First-principles data

LC-ωPBE-D3(BJ)/SMD//B3LYP-D4 gives the aqueous Si(CH2SiH3)(OH)2-CH2SiH3 + H2O reaction (Si–C cleavage, cluster model of SiC or SiCO) (pure water, 3 explicit water molecules added, direct reaction, no adduct formed) (remark: this method missed its lab check; the change with temperature is unreliable) a log10(k_Eyring/s⁻¹) per bond at 80 °C in pure water of -18.2 and a log10(k_Eyring/s⁻¹) per bond at 160 °C in pure water of -14.2.

r²SCAN predicts that an O vacancy (charge +1; the missing O was bonded to 2 In and 2 Zn; nearest metals In at 2.3 Å, In at 2.3 Å, Zn at 2.7 Å, Zn at 3.1 Å and In at 3.7 Å) in a-InGaZnO (In:Ga:Zn = 2:1:2) (remark: not checked against measurements; a learned potential made the glass; it may ionize in a larger cell; this form is never the stable one in HSE06) has an RMS field spread σB of the whole In, Ga and H EPR hyperfine pattern about its center of gravity of 379.6 mT, a standard deviation σ of the entire In, Ga and H hyperfine pattern in ESR after removing the nucleus with the largest contribution of 55.6 mT and a spin participation ratio (as a fraction of a cell of about 160 atoms) of 0.069.

r2SCAN+rVV10 predicts that a free-standing (001) slab of antipolar orthorhombic (Pbca) Hf0.5Zr0.5O2 with 6 cation layers (Miller indices referred to a 10.0 × 5.2 × 5.1 Å cell, alternating Hf and Zr planes, under -1.5% biaxial strain, clean surfaces) (remark: not checked against measurements) has a mean QTAIM charge of the cations in cation plane 1 from the surface (top and bottom averaged) of 2.59 e, a mean QTAIM charge of the cations in cation plane 2 from the surface (top and bottom averaged) of 2.65 e and a mean QTAIM charge of the cations in cation plane 3 from the surface (top and bottom averaged) of 2.66 e.

r²SCAN gives interstitial oxygen in a stack of amorphous Al2O3 sandwiched between TaN(001) electrodes with 4.8 more O atoms per nm² (distance to the outermost electrode plane 2.0 Å, interface 2, sheet density 8.0×10¹³ cm⁻²) (remark: one site in one model; the defect moves or rebonds away from this site; includes a wider rearrangement of the stack; not checked against measurements) a formation energy with the electron reservoir at the electrode Fermi level and O2 molecules as the atomic reservoir of -3.23 eV.

HSE06 on r2SCAN geometries gives an O vacancy (charge +1; the missing O was bonded to 2 In and 1 Ga; nearest metals In at 1.6 Å, Ga at 1.9 Å, Zn at 2.5 Å, In at 2.8 Å and Ga at 3.0 Å) in a-InGaZnO4 at a low density of 4.75 g/cm³ (remark: not checked against measurements; a learned potential made the glass; this form is never the stable one in HSE06) an RMS field spread σB of the whole In, Ga and H EPR hyperfine pattern about its center of gravity of 203.6 mT, a standard deviation σ of the entire In, Ga and H hyperfine pattern in ESR after removing the nucleus with the largest contribution of 18.2 mT and a spin participation ratio (as a fraction of a cell of about 170 atoms) of 0.048.

r2SCAN+rVV10//rev-vdW-DF2 gives the reaction MoF6* + SiI3* → MoF5* + SiFI3* on the Si-terminated tetragonal MoSi2(112) surface (remark: the same calculation in rev-vdW-DF2 missed its lab check; only an estimate, as no saddle converged; further bonds break past the saddle) an energy barrier measured from the isolated adsorbed reactants of 1.49 eV.

DD-PBE0 on HSE06 geometries predicts that interstitial W in monoclinic HfO2 (P21/c) (charge +3, spin 1/2, about C1 symmetry, nucleus: W with 7 O at 2.03 to 2.28 Å and 1 Hf at 2.52 Å, part of the defect and with the most spin) (remark: transition-metal guests' couplings missed their lab check; the orbital term is left out, and may be large; the isotropic part lacks core polarization) has an anisotropic ¹⁸³W hyperfine coupling constant b (A∥ = a + 2b) of 28.2 MHz.

rev-vdW-DF2 gives CH2CHCH2(ads) → CH2CHCH(ads) + H(ads) on Si-terminated PtSi(011) (axes b < a < c) (remark: not checked against measurements) an energy change of the surface reaction, each species adsorbed on its own of -0.36 eV.

HSE06 predicts that a chlorine-on-nitrogen substitution (Cl_N) in AlN (energetically preferred configuration in each charge state) (remark: not checked against measurements) has a variation in defect formation energy with Fermi level at the top of the valence band, charge state +1, isotropic volume change of -1.5% of 278 meV, a variation in defect formation energy with Fermi level at the top of the valence band, charge state +1, isotropic volume change of +1.5% of -274 meV, a formation enthalpy change of the defect in charge state +1 with -2% equibiaxial strain in the (001) plane, Fermi energy at the valence-band edge of 322 meV, a formation enthalpy change of the defect in charge state +1 with +2% equibiaxial strain in the (001) plane, Fermi energy at the valence-band edge of -352 meV, a change in defect formation energy at -1% strain under uniaxial stress along [100] for charge state +1, most favorable orientation, Fermi level at the VBM of 40 meV and a change in defect formation energy at +1% strain under uniaxial stress along [100] for charge state +1, most favorable orientation, Fermi level at the VBM of -66 meV.

r2SCAN + Boltzmann transport with a constant mean free path gives tetragonal Ca2Na2O10Ta3 (I4/mmm, tetragonal) (DFT-r2SCAN optimised crystal structure) (remark: this method missed its lab check; the mean Hall coefficient's sign depends on the scattering that is assumed; may not be converged; so anisotropic that a polycrystal's value can lie far from the mean; numerically unsure, as it hardly conducts in one direction) an initial slope dρ_H/dB of the ordinary Hall resistivity for B ∥ a at 295 K (negative if electron-like) of -43.2 ×10⁻¹⁰ m³/C, a low-field ordinary Hall coefficient RH at 295 K for B ∥ c of -13.9 ×10⁻¹⁰ m³/C and a direction-averaged ordinary low-field Hall coefficient RH at 295 K (negative for electrons) of -33.4 ×10⁻¹⁰ m³/C.

transition-state theory on rev-vdW-DF2//r2SCAN+rVV10 gives the reaction Hf(NEtMe)4 → C12H31HfN4* + H* (by C-H scission; Hf(NEtMe)4 = tetrakis(ethylmethylamido)hafnium) at a full inhibitor layer of (dimethylamino)trimethylsilane (bound by SiMe3(NMe2) → SiC5H14N* + ½ H2; 1.9 per nm²) on bare Ru(0001) surface (in-plane cell area 1.57 nm², pressure of the gas 10 Pa) (remark: not checked against measurements; an unconfirmed saddle; the inhibitors move aside, over an unknown barrier; with estimated vibrations) an Arrhenius activation energy at 250 °C, relative to the adsorbed state of 0.64 eV, a log10 of the rate constant from the adsorbed state in s⁻¹ at 250 °C of 3.6, a base-10 logarithm of the reverse rate coefficient in s⁻¹ at 250 °C of 5.5 and a log10 of the reactive sticking probability at 250 °C of -12.1.

r²SCAN gives Au_i migration in hexagonal Si3Ti5 (P6_3/mcm, hexagonal) a magnetic moment of the gold atom in the minimum-energy configuration of 0.0 Bohr magnetons, a defect-induced volume change upon relaxation, lowest-energy state of 18.6 Å3, a minimum Au-Ti distance in the ground state of 2.68 Å and a minimum Au-Si distance in the ground state of 2.96 Å.

ωB97M-V//r2SCAN+rVV10 gives P(OEt)3 adsorbed on α-cristobalite SiO2(101) with 4.9 single silanols per nm² (intact molecule, surface coverage 0.61 nm^-2) (remark: the same calculation in r2SCAN+rVV10 missed its lab check) an adsorption energy E_ads (negative = exothermic) of -1.04 eV.

RPBE//rev-vdW-DF2 gives the reaction SiF* → F* + Si* on Ir(211) an activation energy from the adsorbed reactant of 1.95 eV.

r2SCAN with HSE06 band edges gives a hafnium-on-tantalum substitution (Hf_Ta) in ferroelectric LiO3Ta (R3c, rhombohedral) (chemical potentials referenced to the elemental phases) (remark: not checked against measurements) a formation energy with the Fermi level at midgap of -0.36 eV and a preferred defect charge q with the electron chemical potential at mid-gap of -1 e.

r²SCAN gives tetragonal BaO3Ti (P4mm, tetragonal) (tetragonal perovskite structure, in tension along [001], other stresses relaxed) (remark: in r2SCAN the structure is unstable, or nearly so, even before it's strained; the structure may change to another form before the highest stress) a true stress at 12.5% elongation of 3.67 GPa, a true stress at 15% elongation of 3.72 GPa, a true stress at 17.5% elongation of 3.77 GPa, a true stress at 20% elongation of 3.99 GPa, a true stress at 22.5% elongation of 4.39 GPa and a true stress at 25% elongation of 4.92 GPa.

r2SCAN ΔSCF predicts that Sn on Si's site next to interstitial C in diamond cubic Si (Fd-3m) (charge 0, atom: C with 3 Si at 1.74 to 1.79 Å, part of the defect) (remark: such values missed their lab check; one k-point can split like atoms by about 0.3 eV) has a ΔEB(C 1s) relative to C_Si (q = 0) of -2.54 eV, an initial-state C 1s binding-energy shift with respect to the C_Si defect with charge 0 of -2.56 eV and a final-state relaxation contribution to the C 1s BE shift (reference: C on the Si sublattice at charge 0) of 0.02 eV.

B2GP-PLYP-D3(BJ)//ωB97X-D3(BJ) predicts that gaseous Fe(CO)3(OH2) (name: aquatricarbonyliron) (remark: not checked against measurements; the double hybrid and the other functionals disagree; spin-contaminated; a ground state's spin is unsure; an electronic state is unsure) has an adiabatic electron affinity EA_ad (anion fragments into a weakly bound complex) of 0.03 eV.

r²SCAN gives cubic Ba4Bi3 (I-43d, cubic) (DFT-r2SCAN optimised crystal structure) (remark: without dispersion, so weakly bound layers or chains may lie too far apart) a product of bulk resistivity and electron mean free path, ρ₀λ, for constant mean free path of 44.8 ×10⁻¹⁶ Ω m².

RPBE//rev-vdW-DF2 predicts that CoH(PF3)2* dissociation into CoH(PF3)* and PF3* on the Co/Si-terminated CoSi(100) surface has an activation energy from the adsorbed reactant of 0.68 eV.

PBE0-D3(BJ) predicts that gaseous [V(OH)4]2 (remark: a ground state's spin is unsure) has a shortest V-O distance, centre to ligand of 1.750 Å, a maximum V-O distance between the central atom and its ligands of 2.013 Å, an IAO atomic charge at the V center of 1.58 e, a Bader charge of the central V atom of 2.23 e and a M···M distance (M = central atom) of 3.147 Å.

ωB97M-V//ωB97X-D3(BJ) gives the gas-phase dissociative electron attachment e⁻ + Et2S2 → CH3CH2SSCH2CH2 + H⁻ (parent molecule: diethyl disulfide) (remark: not checked against measurements) a thermodynamic energy threshold E_thr at 0 K of 3.49 eV.

HSE06 (relaxed in HSE06) gives F on O's site in amorphous In-Zn oxide (In:Zn = 1:3) (at an O site originally bonded to Zn at 1.92 Å, Zn at 1.96 Å, Zn at 1.99 Å, Zn at 2.02 Å) (remark: a learned potential made the glass; not checked against measurements; one site in one model; includes a lasting rearrangement of the glass) a (1-/1+) defect level below the bottom of the conduction band of -1.33 eV.

r2SCAN-D4//ωB97X-D3(BJ) predicts that the gas-phase ion-pair formation e⁻ + ZnMe(OiPr) → Zn(OiPr)⁻ + CH3⁺ + e⁻ (remark: not checked against measurements) has a thermodynamic energy threshold E_thr at 0 K of 11.52 eV.